Calculated properties

We ran PBE on an ultrathin sheet of MoSe$_{2}$ (biaxial strain ε$_{∥}$ = +1%) and found that its E$_{strained}$ − E$_{unstrained}$ is 2.414 meV atom⁻¹ and its mean in-plane stress (σ$_{xx}$ + σ$_{yy}$)/2 (negative in compression) is 1.295 N/m.